Calculated properties

AlCl₃/monoclinic ZrO₂(-111) adsorption system, bare surface, not dissociated, surface concentration 0.75E14 cm-2 / ωB97M-V//r2SCAN+rVV10 (remark: not checked against measurements; counts from the monomer, though the vapour can be largely dimers; at best metastable, as a reacted form is lower in r2SCAN+rVV10) / energy of adsorption, negative when adsorption is favorable -3.61 eV
CH₂ on 1 ML fcc-site H preadsorbed on Ru(0001), not dissociated, surface concentration 0.99E14 cm-2 / vdW-DF2 (remark: not checked against measurements; a bond of the surface opens) / energy of adsorption, negative when adsorption is favorable -3.57 eV
Hf(OMe)4 adsorbed on amorphous SiO2 with 4.1 F per nm², not dissociated, surface concentration 0.69E14 cm-2 / HSE06-D3//r2SCAN+rVV10 (remark: not checked against measurements; one small patch, and a learned potential made the glass; counts from the monomer, though the vapour can be largely dimers; the surface is metastable, as it has a lower form; at best metastable, as a reacted form is lower in r2SCAN+rVV10) / energy of adsorption, negative when adsorption is favorable -1.23 eV
COS adsorbed on a bare CoSi₂(111) slab with a Si-Co-Si surface trilayer, not dissociated, surface concentration 0.91E14 cm-2 / vdW-DF2 (remark: not checked against measurements; at best metastable, as a reacted form is lower in r2SCAN+rVV10) / energy of adsorption, negative when adsorption is favorable -0.05 eV
SiMe2Cl2 adsorbed on Si(100)-(2×1), with one H on each dimer atom, not dissociated, surface concentration 0.85E14 cm-2 / HSE06-D3//r2SCAN+rVV10 (remark: not checked against measurements) / energy of adsorption, negative when adsorption is favorable -0.46 eV
O adatom on clean m-HfO₂(001), coverage of 0.95 nm⁻² / r2SCAN+rVV10 (remark: not checked against measurements; the surface is metastable, as it has a lower form) / energy of adsorption, negative when adsorption is favorable -3.00 eV / E_ads (vs. ½ O₂) -0.17 eV
Al(Me-amd)(CH3)2 adsorbed on Al/Rh-terminated RhAl(110), Me-amd: N,N'-dimethylacetamidinate / optB88-vdW//rev-vdW-DF2 (remark: the same calculation in rev-vdW-DF2 missed its lab check) / E_ad (negative = bound) -1.72 eV / formation energy ΔE_f with respect to solid aluminum and gaseous CH₄, NH₃ and H₂ 2.57 eV
SiHCl₃ on clean amorphous InGaZnO₄, not dissociated, surface concentration 0.86E14 cm-2 / r2SCAN+rVV10 (remark: not checked against measurements; partly dissociated, with a bond stretched by over 18%; one small patch, and a learned potential made the glass; at best metastable, as a reacted form is lower in r2SCAN+rVV10) / energy of adsorption, negative when adsorption is favorable -1.42 eV
BH₃ on amorphous Al₂O₃ with 7.2 OH/nm², not dissociated, surface concentration 0.90E14 cm-2 / ωB97M-V//r2SCAN+rVV10 (remark: not checked against measurements; one small patch, and a learned potential made the glass; counts from the monomer, though the vapour can be largely dimers; the surface is metastable, as it has a lower form; a bond of the surface opens) / energy of adsorption, negative when adsorption is favorable -1.70 eV
Ni(acac)2 adsorbed on Al/Ni-terminated NiAl(110) precovered with 1.2 acac per nm², 1.64 nm² cell, acac: acetylacetonate / RPBE//rev-vdW-DF2 (remark: the same calculation in rev-vdW-DF2 missed its lab check on clean surfaces) / E_ad (negative = bound) 0.99 eV / coverage-induced change in adsorption energy from the clean surface (positive if weaker) 0.92 eV
BCl₃ adsorbed on the Co(0001) surface / RPBE//rev-vdW-DF2 (remark: the same calculation in rev-vdW-DF2 missed its lab check) / E_ad (negative = bound) 0.05 eV / formation energy (gas-phase references: HCl, BH₃, H₂) -2.08 eV
GeH₄ on β-Si₃N₄(0001) with surface coverages of 6.0 OH/nm² and 6.0 NH/nm², not dissociated, surface concentration 0.67E14 cm-2 / HSE06-D3//r2SCAN+rVV10 (remark: not checked against measurements; the surface is metastable, as it has a lower form) / energy of adsorption, negative when adsorption is favorable -0.33 eV
SiH₃Cl/Ge(100)-p(2×2), clean surface with buckled dimers, not dissociated, surface concentration 0.78E14 cm-2 / r2SCAN+rVV10 (remark: this method missed its lab check; at best metastable, as a reacted form is lower in r2SCAN+rVV10) / energy of adsorption, negative when adsorption is favorable -0.45 eV
SiH₂I₂ on unpassivated, bare Cu(111), not dissociated, surface concentration 1.14E14 cm-2 / rev-vdW-DF2 (remark: the same calculation in r2SCAN+rVV10 missed its lab check; partly dissociated, with a bond stretched by over 18%; at best metastable, as a reacted form is lower in r2SCAN+rVV10) / energy of adsorption, negative when adsorption is favorable -2.11 eV
BuSH adsorbed on TiN(111), with a full layer of NH in the places of the next N, not dissociated, surface concentration 1.08E14 cm-2 / vdW-DF2 (remark: not checked against measurements; an idealized termination) / energy of adsorption, negative when adsorption is favorable -0.52 eV
CO adsorbed on the Rh(111) surface precovered with 3.0 × 10^14 Cl atoms/cm², in-plane cell area 1.01 nm² / r2SCAN+rVV10//rev-vdW-DF2 (remark: the same calculation in rev-vdW-DF2 missed its lab check on clean surfaces; the slab's lower magnetic state isn't used) / E_ad (negative = bound) -2.27 eV / coverage-induced change in adsorption energy from the clean surface (positive if weaker) 0.03 eV
H2 adsorbed on Mo(321) precovered with 7.2 C per nm², 1.11 nm² cell / r2SCAN+rVV10//rev-vdW-DF2 (remark: the same calculation in rev-vdW-DF2 missed its lab check on clean surfaces; the surface itself rearranges) / E_ad (negative = bound) -0.60 eV
Ta(NMe2)5 adsorbed on 4H-SiC(0001), with one OH on each top Si atom, not dissociated, surface concentration 1.02E14 cm-2 / RPBE-D3//r2SCAN+rVV10 (remark: not checked against measurements; an idealized termination) / energy of adsorption, negative when adsorption is favorable -0.76 eV
SiCl₄ on dimer-reconstructed diamond(100) (2×1) with a single H on each dimer atom, not dissociated, surface concentration 0.99E14 cm-2 / rev-vdW-DF2//r2SCAN+rVV10 (remark: not checked against measurements) / energy of adsorption, negative when adsorption is favorable -0.30 eV
CH₃CHNCH₃ adsorbed on Si-terminated IrSi(011) (axes b < a < c) / rev-vdW-DF2 (remark: this method missed its lab check) / E_ad (negative = bound) -1.69 eV / formation energy (gas-phase references: CH₄, NH₃, H₂) 1.76 eV
C₆H₆ adsorbed on the Si-terminated (112) surface of tetragonal MoSi₂ / RPBE//rev-vdW-DF2 (remark: the same calculation in rev-vdW-DF2 missed its lab check) / E_ad (negative = bound) 0.23 eV / formation energy relative to CH₄(g) and H₂(g) 7.23 eV
adsorbed Mo(CO)₆ on clean RuAl(110), not dissociated, surface concentration 1.00E14 cm-2 / rev-vdW-DF2 (remark: the same calculation in r2SCAN+rVV10 missed its lab check; at best metastable, as a reacted form is lower in r2SCAN+rVV10) / energy of adsorption, negative when adsorption is favorable -3.24 eV
SiH₄ on a (2×1)-O overlayer at threefold hollows on W(110), θ_O = 1/2 ML, not dissociated, surface concentration 0.88E14 cm-2 / r2SCAN+rVV10 (remark: not checked against measurements; at best metastable, as a reacted form is lower in r2SCAN+rVV10) / energy of adsorption, negative when adsorption is favorable -0.40 eV
O₃ on Si₀.₅Ge₀.₅(100) with mixed Si–Ge dimers, OH on the Si end and H on the Ge end, on alternate sides of the row, not dissociated, surface concentration 0.82E14 cm-2 / r2SCAN+rVV10 (remark: not checked against measurements; the gap nearly closes, so it's sensitive to the cell and method; one random arrangement of the alloy; at best metastable, as a reacted form is lower in r2SCAN+rVV10; a bond of the surface opens) / energy of adsorption, negative when adsorption is favorable -1.19 eV
NH₃ on bare tetragonal rutile TiO₂(110), not dissociated, surface concentration 0.87E14 cm-2 / ωB97M-V//r2SCAN+rVV10 (remark: depends on the slab's thickness) / energy of adsorption, negative when adsorption is favorable -1.43 eV
SiMe4 adsorbed on hydroxylated bixbyite Y2O3(111), with 3.1 bridging OH per nm², not dissociated, surface concentration 0.52E14 cm-2 / ωB97M-V//r2SCAN+rVV10 (remark: not checked against measurements) / energy of adsorption, negative when adsorption is favorable -0.61 eV
CH₄ adsorbate on a bare α-MoO₃(010) slab, not dissociated, surface concentration 0.77E14 cm-2 / HSE06-D3//r2SCAN+rVV10 / energy of adsorption, negative when adsorption is favorable -0.12 eV
Cu(dmap)2 adsorbed on Al-terminated θ-CuAl2(001) precovered with 3.8 CH3 per nm², 1.83 nm² cell, dmap: 1-dimethylamino-2-propoxide / optB88-vdW//rev-vdW-DF2 (remark: the same calculation in rev-vdW-DF2 missed its lab check on clean surfaces; the surface itself rearranges; the layer rearranges into a higher form than its reference, and a lower one may exist; the search may have missed a lower arrangement of the layer) / E_ad (negative = bound) -4.85 eV
CoCp(CO)2 adsorbed on fluorinated β-Ga2O3(010), with 2.9 terminal F and 8.7 bridging F per nm², not dissociated, surface concentration 0.73E14 cm-2 / r2SCAN+rVV10 (remark: not checked against measurements; the surface is metastable, as it has a lower form; a bond of the surface opens) / energy of adsorption, negative when adsorption is favorable -1.87 eV
surface-bound Al(CH₃CH(CH₂)CH₃)F₂ on Al₃Ta (110), Al-terminated / optB88-vdW//rev-vdW-DF2 (remark: the same calculation in rev-vdW-DF2 missed its lab check) / E_ad (negative = bound) -2.31 eV / formation energy ΔE_f with respect to solid aluminum and gaseous CH₄, HF and H₂ -2.72 eV
iPrOH adsorbed on bare β-Mo2N(001), not dissociated, surface concentration 0.69E14 cm-2 / r2SCAN+rVV10 (remark: this method missed its lab check; the surface is metastable, as it has a lower form) / energy of adsorption, negative when adsorption is favorable -1.20 eV
NiCp2 adsorbed on Ni/Si-terminated NiSi(111) precovered with 1.9 (Cp) per nm², 1.54 nm² cell / r2SCAN+rVV10//rev-vdW-DF2 (remark: the same calculation in rev-vdW-DF2 missed its lab check on clean surfaces) / E_ad (negative = bound) -1.29 eV / coverage-induced change in adsorption energy from the clean surface (positive if weaker) 0.48 eV